Computed values

Compound, Symmetry, Theory, Remark, Formation energy [eV/atom]
NaSrIn3P4, "P-43m, cubic", PBEsol, -, -0.26
MoFe2Al, "Fm-3m, cubic", PBE, not the ground state, -0.18
TaNb3As2Bi2, "Pmm2, orthorhombic", rSCAN, doubtful: it includes the strain energy of another functional's geometry, -0.16
Ta4Co6RuCu, Cm, PET-OMat-S (machine-learned potential), -, -0.16
Ag2Cu3Cl4Br, "R3m, rhombohedral", MACE-MPA-0 (machine-learned potential), -, -0.47
AuAgSn8, C222, r²SCAN, doubtful: it includes the strain energy of another functional's geometry, 0.10
W2TiRuO8, "P2/m, monoclinic", LDA, doubtful: it includes the strain energy of another functional's geometry, -2.33
Pb2CoGe2O7, "P-42_1m, tetragonal", PBE+U, -, -1.82